Relaxed structures from a DFT study of an O vacancy near the interface of amorphous Al2O3 on ZnO(11-20)

They can include metastable forms and reference structures, such as a clean host or a free molecule. Learned potentials proposed many of the starting structures, and made any amorphous part.

A periodic cell (Al100O277Zn128), relaxed in HSE06:
505
Lattice="11.2082 10.4233 0 -11.2082 10.4233 0 0 0 24.4161" pbc="T T T"
Zn -3.637 13.11 0.236
Zn 7.566 13.136 0.254
O -7.241 7.159 0.486
O 3.969 7.172 0.492
O -1.53 1.754 0.565
Zn 3.871 5.168 0.59
O -3.632 10.043 0.577
O 7.58 10.029 0.617
Zn -1.63 10.197 0.565
Zn 9.571 10.212 0.571
O -1.504 12.158 0.56
Zn 3.865 15.573 0.586
O -3.622 4.597 0.743
O 1.89 4.654 0.697
O -3.62 15.004 0.718
O 1.887 15.045 0.725
Zn 1.869 2.643 0.751
O -1.706 7.294 0.791
Zn -3.556 7.915 0.791
Zn 2.021 7.93 0.755
Zn 7.656 7.915 0.821
O -9.19 9.812 0.817
O 2.023 9.822 0.841
O -7.413 12.517 0.816
O 3.801 12.51 0.798
Zn 1.874 13.033 0.758
O -1.71 17.696 0.81
Zn 2.014 18.338 0.753
Zn -1.862 5.251 0.862
Zn -7.45 10.504 0.904
Zn 3.771 10.495 0.898
Zn -1.865 15.664 0.901
Zn -0.855 2.536 2.248
Zn -6.367 7.813 2.244
O -4.482 12.501 2.199
O 6.721 12.503 2.22
Zn -0.848 12.946 2.247
O -0.79 4.539 2.339
O 4.741 4.655 2.276
Zn -4.555 5.203 2.271
O -4.509 7.211 2.34
Zn 4.844 7.816 2.255
O -6.332 9.806 2.327
O -0.818 9.781 2.337
O 4.874 9.807 2.346
O 10.39 9.784 2.338
Zn -10.165 10.417 2.347
Zn -4.469 10.548 2.292
Zn 6.733 10.552 2.316
O 4.738 15.073 2.276
Zn -4.547 15.618 2.255
O 1.053 1.99 2.359
Zn 1.05 5.234 2.43
O 1.137 7.189 2.408
O 6.697 7.199 2.358
Zn -0.721 7.823 2.405
Zn 1.046 10.412 2.368
O 1.057 12.405 2.375
Zn -6.323 13.106 2.381
Zn 4.877 13.099 2.382
O -0.788 14.949 2.362
Zn 1.052 15.65 2.444
O 1.136 17.608 2.413
Zn -0.719 18.247 2.411
O -1.725 1.974 3.923
O -3.615 4.604 3.94
Zn 3.88 5.238 3.949
O -7.289 7.215 3.898
O 3.921 7.219 3.913
O -3.596 9.802 3.908
O 7.61 9.797 3.929
O -7.301 12.404 3.941
O -1.725 12.393 3.922
Zn -3.59 13.046 3.861
Zn 7.614 13.051 3.872
O -3.619 15.023 3.935
Zn 3.881 15.656 3.949
Zn 2.025 2.583 3.972
O 2.023 4.569 3.986
Zn -1.738 5.177 3.972
O -1.709 7.164 3.98
Zn -3.581 7.812 3.964
Zn 2.048 7.841 4.013
Zn 7.624 7.809 3.977
O -9.183 9.818 3.99
O 2.029 9.813 4.007
Zn -7.302 10.414 3.955
Zn -1.724 10.411 3.961
Zn 3.909 10.408 3.981
Zn 9.48 10.415 3.96
O 3.909 12.398 3.95
Zn 2.029 13.003 3.982
O 2.026 14.988 3.998
Zn -1.741 15.598 3.985
O -1.712 17.585 3.984
Zn 2.049 18.266 4.011
O -4.502 12.395 5.519
O 6.709 12.388 5.529
Zn -0.782 12.992 5.549
O 1.093 1.965 5.598
Zn -0.784 2.575 5.55
O -0.781 4.557 5.584
O 4.807 4.586 5.57
Zn -4.52 5.201 5.564
Zn 1.087 5.185 5.614
O -4.507 7.184 5.591
O 1.107 7.169 5.62
O 6.699 7.181 5.606
Zn -6.374 7.804 5.556
Zn -0.772 7.79 5.593
Zn 4.832 7.804 5.574
O -6.379 9.784 5.573
O -0.787 9.774 5.591
O 4.829 9.784 5.613
O 10.415 9.774 5.592
Zn -10.13 10.406 5.605
Zn -4.504 10.41 5.553
Zn 1.087 10.402 5.622
Zn 6.704 10.405 5.573
O 1.094 12.383 5.605
Zn -6.372 13.022 5.568
Zn 4.837 13.01 5.581
O -0.783 14.976 5.592
O 4.813 14.998 5.564
Zn -4.522 15.621 5.561
Zn 1.085 15.608 5.618
O 1.101 17.593 5.613
Zn -0.776 18.212 5.596
O -1.692 1.932 7.19
Zn 2.032 2.575 7.224
O -3.576 4.543 7.168
O 2.024 4.556 7.232
Zn -1.702 5.162 7.224
Zn 3.891 5.187 7.213
O -1.701 7.146 7.21
O -7.306 7.16 7.182
O 3.915 7.173 7.217
Zn -3.571 7.785 7.219
Zn 2.035 7.78 7.246
Zn 7.634 7.773 7.232
O -9.197 9.766 7.224
O -3.582 9.765 7.179
O 2.029 9.761 7.235
O 7.624 9.755 7.205
Zn -7.323 10.398 7.188
Zn -1.707 10.371 7.241
Zn 9.497 10.373 7.237
O -7.302 12.383 7.184
O -1.696 12.355 7.185
O 3.912 12.367 7.202
Zn -3.567 12.984 7.15
Zn 2.039 12.988 7.226
Zn 7.644 12.984 7.153
O -3.587 14.97 7.174
O 2.023 14.971 7.23
Zn -1.71 15.577 7.226
Zn 3.891 15.599 7.201
O -1.706 17.563 7.211
Zn 2.031 18.205 7.238
Zn 3.904 10.382 7.253
Zn -0.75 2.529 8.811
O -0.766 4.508 8.84
O 4.811 4.563 8.848
Zn -4.521 5.165 8.771
O -4.509 7.143 8.849
Zn -6.375 7.784 8.808
Zn -0.751 7.759 8.819
O -6.399 9.761 8.805
Zn 6.706 10.348 8.841
Zn -10.138 10.381 8.846
Zn -4.515 10.366 8.816
O 6.733 12.329 8.786
O -4.485 12.354 8.786
Zn -0.755 12.94 8.81
Zn -6.352 12.998 8.798
Zn 4.862 12.966 8.821
O -0.777 14.925 8.843
O 4.82 14.953 8.826
Zn -4.521 15.587 8.786
Zn -0.761 18.172 8.818
O 1.13 1.941 8.868
Zn 1.105 5.138 8.879
O 1.125 7.127 8.882
O 6.712 7.149 8.88
Zn 4.84 7.782 8.851
O -0.776 9.738 8.875
O 10.411 9.73 8.88
O 4.823 9.763 8.903
Zn 1.095 10.372 8.861
O 1.129 12.357 8.865
Zn 1.091 15.558 8.864
O 1.109 17.547 8.867
O -3.577 4.502 10.347
O -1.65 1.834 10.437
O -7.285 7.125 10.431
O -1.698 7.074 10.394
O -3.573 9.689 10.397
Zn -7.372 10.38 10.413
O -1.662 12.268 10.432
O 3.964 12.341 10.449
O -7.247 12.369 10.416
Zn -3.523 12.958 10.383
Zn 7.705 12.956 10.361
O -3.596 14.949 10.382
Zn 3.89 15.568 10.447
O -1.687 17.49 10.413
Zn 2.09 2.535 10.502
O 2.038 4.535 10.507
Zn -1.7 5.087 10.487
Zn 3.909 5.174 10.497
O 3.973 7.166 10.51
Zn -3.565 7.719 10.48
Zn 7.655 7.693 10.512
Zn 2.083 7.757 10.477
O -9.25 9.727 10.458
O 2.02 9.724 10.456
O 7.636 9.673 10.466
Zn 2.093 12.952 10.483
O 2.018 14.948 10.491
Zn -1.708 15.494 10.49
Zn 2.063 18.188 10.46
Zn -1.699 10.267 10.568
Zn 9.518 10.273 10.565
Zn 3.888 10.351 10.566
Zn -0.608 2.373 12.019
Zn -4.448 5.076 12.033
O -6.359 9.726 11.963
O -4.446 12.275 12.037
O 6.76 12.281 12.004
Zn -0.633 12.811 12.018
O -0.723 4.34 12.074
Zn -0.797 7.599 12.054
Zn -6.377 7.741 12.09
Zn -4.468 10.228 12.104
Zn 6.722 10.267 12.073
O 1.259 12.23 12.145
Zn -6.343 12.946 12.087
Zn 4.842 12.909 12.124
O -0.729 14.792 12.09
O 4.84 14.943 12.115
Zn -4.423 15.599 12.082
Zn -0.782 18.012 12.063
O 1.263 1.774 12.153
O 4.881 4.559 12.161
Zn 1.122 5.079 12.212
O -4.514 7.06 12.227
O 1.153 7.134 12.192
Zn 4.864 7.787 12.201
O -0.777 9.57 12.234
Zn -10.134 10.229 12.214
Zn 1.093 10.248 12.165
Zn 1.109 15.524 12.186
O 1.161 17.576 12.202
O 6.778 7.19 12.338
O 4.853 9.788 12.258
O -0.905 19.982 12.296
O -3.245 4.112 13.168
O -2.012 6.493 13.169
O -3.229 9.247 13.24
O -8.633 9.399 13.237
O 2.519 9.397 13.249
O -3.232 14.588 13.172
O -1.99 16.972 13.241
O 2.43 4.177 13.429
O 3.649 6.786 13.399
O -7.509 12.035 13.359
O -1.939 12 13.388
O 9.284 11.974 13.414
O 3.668 12.068 13.442
Al 7.721 12.844 13.407
Al -3.484 12.896 13.419
O 2.389 14.643 13.426
O 3.669 17.218 13.402
Al -1.582 4.813 13.64
Al -3.387 7.525 13.601
Al 2.167 7.727 13.56
Al -7.142 10.321 13.555
Al 3.952 15.475 13.62
Al 2.183 18.165 13.584
Al 3.962 5.055 13.674
O 7.679 9.511 13.653
Al 2.106 12.858 13.739
Al -1.576 15.255 13.675
Al 2.157 2.377 13.777
Al 7.91 7.651 13.762
Al 3.888 10.362 13.846
Al -1.7 9.874 13.97
Al 9.508 9.998 14.031
O 0.169 5.57 14.338
O 0.548 2.883 14.353
O 0.51 13.301 14.37
O 0.134 16.008 14.375
O -5.733 10.014 14.478
O -0.106 0.265 14.571
O -0.16 10.652 14.584
O 6.682 12.278 14.717
Al -0.879 12.344 14.834
O -4.489 12.439 14.783
O 4.915 14.654 14.845
Al -0.836 1.953 14.856
O -1.473 8.282 14.943
O -6.271 14.679 14.916
O -1.58 18.776 14.912
O 1.166 18.545 15.03
O -1.697 3.709 15.091
O 1.238 8.087 15.074
O 5.129 9.993 15.057
O -1.728 14.123 15.106
Al -0.308 17.538 15.142
Al 1.307 4.37 15.213
Al -0.219 7.066 15.177
Al 1.271 14.822 15.244
O -3.797 7.114 15.262
Al 6.893 10.517 15.277
O 7.44 7.194 15.374
Al -4.437 10.703 15.359
O -2.66 10.519 15.494
Al 0.979 9.842 15.649
O 8.675 10.646 15.613
O -8.735 10.791 15.631
O 2.471 10.76 15.564
O 2.534 2.962 15.745
O 2.766 5.519 15.655
Al -10.194 9.871 15.665
O 2.488 13.421 15.741
O 2.764 15.985 15.689
Al 6.074 13.51 15.879
Al -5.098 13.625 15.943
O 4.862 7.526 16.006
Al 3.757 4.143 16.297
O -6.263 7.665 16.328
Al 3.763 14.592 16.251
O -4.359 4.679 16.375
Al -4.969 6.386 16.47
Al 6.228 6.461 16.511
Al -2.466 7.562 16.45
O -4.336 15.215 16.469
O -0.861 1.909 16.642
O -1.009 12.233 16.615
Al -2.488 18.075 16.62
Al -1.077 3.648 16.736
O -0.972 6.559 16.687
O -1.005 17.051 16.687
O 0.475 4.448 16.83
Al 4.891 9.239 16.812
Al -8.052 11.911 16.838
Al 3.143 11.965 16.767
Al -1.128 13.986 16.754
O 0.408 14.834 16.842
Al 3.449 6.741 16.86
O 4.605 13.134 16.899
O 6.555 10.074 17.049
O -4.869 10.376 17.034
O -6.572 13.141 16.993
Al 3.447 17.178 16.987
Al -1.711 10.572 17.065
Al 9.623 10.732 17.119
O -0.006 9.776 17.184
O 0.017 20.242 17.175
O 7.146 12.811 17.259
O -3.975 12.926 17.291
O 4.586 5.429 17.487
O 4.607 15.823 17.454
O -2.372 8.883 17.64
Al -6.189 9.089 17.59
O 4.041 10.578 17.636
O 1.817 6.844 17.694
O 1.739 17.243 17.691
Al -3.732 4.019 17.85
O -3.829 6.895 17.755
O 7.273 7.15 17.812
O -7.286 10.467 17.808
O 9.049 8.914 17.88
Al -3.697 14.534 17.924
Al 0.276 5.952 17.969
Al 0.209 16.335 17.969
O -2.017 4.25 18.108
O 3.968 8.072 18.122
O -1.98 14.731 18.134
Al 7.043 11.372 18.266
Al -4.185 11.491 18.257
O -7.352 7.91 18.425
O -9.042 12.023 18.413
O 2.218 12.004 18.383
O -2.498 11.126 18.635
O 8.776 11.254 18.619
O 2.829 4.151 18.828
Al -3.541 8.257 18.837
Al 0.028 9.06 18.819
O 2.833 14.567 18.824
Al -0.263 19.432 18.775
Al 4.568 4.432 18.989
Al 7.569 8.512 18.956
Al 4.562 14.882 18.995
Al 1.376 3.046 19.122
O -0.423 7.344 19.089
Al 2.55 7.713 19.053
O -5.046 9.165 19.139
Al -8.412 10.52 19.147
Al 3.022 10.545 19.063
Al 1.392 13.442 19.101
O -0.462 17.678 19.139
Al 2.303 18.102 19.124
O 1.773 9.274 19.237
O -4.88 14.509 19.224
O 6.318 14.504 19.181
O 0.42 4.754 19.348
O -9.647 9.249 19.277
O -0.273 12.781 19.388
O 0.435 15.138 19.366
O -0.266 2.388 19.467
Al -1.194 3.945 19.727
Al -1.174 14.339 19.742
O -4.9 11.861 19.937
O 6.35 11.894 19.95
Al -1.466 11.655 20.073
Al 9.726 11.696 20.127
O -0.716 9.945 20.158
O 10.379 9.941 20.208
O -2.514 2.805 20.338
O -2.524 13.173 20.284
O 2.326 6.69 20.4
O -3.005 7.784 20.447
Al 5.907 10.189 20.401
O 8.158 7.742 20.481
Al -5.515 10.249 20.466
Al 7.009 13.518 20.529
O 2.201 17.063 20.458
Al 2.419 4.841 20.623
Al -1.356 7.008 20.579
O -7.311 10.292 20.623
O 4.052 10.264 20.557
Al -4.195 13.492 20.556
Al 2.376 15.24 20.639
Al -1.416 17.373 20.62
O 4.271 4.726 20.729
O 4.25 15.165 20.73
O -1.685 5.276 20.837
O 1.866 3.08 20.871
O 1.851 13.468 20.856
O -1.7 15.631 20.874
O -0.111 7.67 21.713
O -4.292 4.389 21.766
O -4.564 9.643 21.825
O -4.295 14.766 21.801
O -0.169 18.025 21.759
O 6.72 9.643 21.887
Al -0.251 9.911 21.927
O -1.03 11.565 21.948
Al -0.315 20.353 21.947
O -1.069 1.167 21.991
O -9.812 10.598 22.015
O 1.464 10.57 21.994
Al 5.332 5.07 22.079
O -5.721 6.841 22.114
O 5.503 6.826 22.131
Al 1.678 7.143 22.056
Al -4.081 7.791 22.078
Al 7.148 7.777 22.104
Al 5.323 15.503 22.07
Al 1.618 17.517 22.105
Al 1.689 1.976 22.177
Al 3.244 10.113 22.239
Al 1.725 12.368 22.169
O 1.873 5.333 22.288
Al -8.064 10.104 22.312
O 1.872 15.699 22.34
Al -2.512 4.968 22.422
O -8.258 8.269 22.508
O 3.017 8.285 22.47
Al -2.505 15.343 22.475
O 3.395 11.985 22.644
O -2.699 6.801 22.728
O -7.873 11.985 22.698
O -2.693 17.181 22.756
O -2.358 3.365 23.107
O -2.37 13.703 23.078
Al -1.037 12.663 23.342
Al -1.058 2.286 23.359
Al -6.609 7.916 23.378
Al 4.626 7.919 23.388
O -0.988 9.226 23.412
O -1.011 19.638 23.432
O 0.709 2.747 23.467
O -0.842 5.376 23.54
Al -0.933 7.377 23.51
O 0.733 13.116 23.466
O -6.56 14.585 23.466
O 4.668 14.585 23.462
Al -0.957 17.78 23.522
O -6.676 9.799 23.551
O 4.563 9.808 23.557
Al -4.831 10.147 23.594
Al 6.404 10.149 23.62
O -5.06 11.985 23.614
Al -6.628 12.81 23.649
Al 4.607 12.806 23.64
O -0.861 15.723 23.575
Al 0.908 5.17 23.717
O 6.18 11.993 23.651
O -4.795 8.237 23.78
O 6.422 8.218 23.808
Al 0.89 15.545 23.752
O 0.941 7.039 23.85
O 0.906 17.417 23.888
